Computed values

## monoclinic TaTiSe4 [P2/m, No. 10]
rev-vdW-DF2 results
volumetric mass density: 6.940 g cm⁻³
avg. NN distance rNN: 2.571 Å
lattice parameter a: 6.059 Å
b: 3.494 Å
cell length c: 6.156 Å
∠(a, c) of the conventional cell: 90.03 °

## cubic ScAg2Zn [Fm-3m, No. 225]
PET-MAD-S 1.6 (machine-learned potential) results
remark: without LO-TO splitting
maximum zone-center phonon frequency (no LO-TO splitting): 223 1/cm

## HfPtSe4 [C2/m]
rev-vdW-DF2 results
calculated electronic band gap: 0.00 eV

## orthorhombic MgV2O5 [Cmcm, No. 63], +2.25% shear strain between [001] and [100]
HSE results
calculated electronic band gap: 3.47 eV